{"compound": "HfO8TiZr2", "space_group": "No. 121", "method": "HSE06", "computed smallest direct gap [eV]": 5.397}
{"compound": "Ag2ScSi2", "space_group": "No. 139", "method": "r2SCAN", "volume [Å³/atom]": 17.4}
{"compound": "SnSbSe3", "space_group": "R-3", "method": "HSE06+D3(BJ)", "formation energy [eV/atom]": -0.26}
{"compound": "Cd3N2", "space_group": "No. 12", "method": "PBEsol", "remark": "without LO-TO splitting", "highest zone-center phonon [cm-1]": 469}
{"compound": "CoMn2Sn", "space_group": "No. 216", "method": "r2SCAN", "density of states within about 0.2 eV of the Fermi level [states/eV per atom]": 0.227, "mean Fermi velocity [10⁵ m/s]": 7.611}
{"compound": "GeSeSnTe", "space_group": "No. 11", "system": "-1% [010] uniaxial strain", "method": "rSCAN", "computed band gap [eV]": 0.52}
{"compound": "S3Zr", "space_group": "No. 11", "system": "-1% [100] uniaxial strain", "method": "r2SCAN+D3(BJ)", "lowest optical phonon at the zone centre (negative if imaginary) [cm⁻¹]": 83.15}
{"compound": "Cu2NiO4Si", "space_group": "No. 10", "system": "+0.8% [001] uniaxial strain", "method": "HSE06", "lattice constant a [Å]": 5.110, "lattice constant b [Å]": 2.813, "lattice constant c [Å]": 5.955, "density [g/cm³]": 5.713, "mean distance to the nearest neighbour [Å]": 1.834, "shortest distance from Cu to its first shell of neighbours [Å]": 1.858}
{"compound": "NbO4W", "space_group": "No. 65", "method": "r2SCAN", "density [g/cm³]": 8.275, "mean distance to the nearest neighbour [Å]": 1.989, "lattice constant a [Å]": 6.996, "lattice constant b [Å]": 7.054, "lattice constant c [Å]": 2.771, "mean distance from the Nb site to its 6 nearest neighbours [Å]": 2.065}
{"compound": "Te6TiZr2", "space_group": "No. 164", "method": "BEEF-vdW", "formation energy [eV/atom]": -0.80}
{"compound": "Pd3Rh", "space_group": "No. 221", "system": "cell parameters taken from Pd3Ag", "method": "PBEsol", "computed band gap [eV]": 0.00}
{"compound": "Cd2Nb2S7", "space_group": "C2/m", "method": "HSE06", "highest zone-centre vibration of the computed cell [cm⁻¹]": 441.1}